* 4H-SiC, substitutional Mn impurity at the Si site, 4H polytype, charge +1, spin 1, on the hexagonal site of Si, about C3v symmetry, nucleus: Si with 4 C at 1.88 to 1.90 Å, 3.1 Å from the atom with the most spin, mean of 9 alike: DD-PBE0 on HSE06 geometries (remark: may be spin-contaminated) net spin on the atom (in its Voronoi cell) 0.010 electrons
* Si, complex formed by a Li interstitial and a vacancy, charge +1, spin 1, about Cs symmetry, nucleus: Si with 4 Si at 2.35 to 2.36 Å, 3.66 Å from the atom with the most spin, mean of 2 alike: PBEsol on HSE06 geometries net spin on the atom (in its Voronoi cell) 0.032 electrons
* monoclinic HfO2 (P21/c), interstitial N next to interstitial N, charge -1, spin 1/2, about Ci symmetry, nucleus: Hf with 7 O at 2.04 to 2.28 Å and 1 N at 2.43 Å, 2.43 Å from the atom with the most spin, mean of 2 alike: HSE06 hybrid DFT net spin on the atom (in its Voronoi cell) 0.024 electrons, net s spin on the atom (in its PAW sphere) 0.001 electrons, net p spin on the atom (in its PAW sphere) 0.002 electrons, net d spin on the atom (in its PAW sphere) 0.019 electrons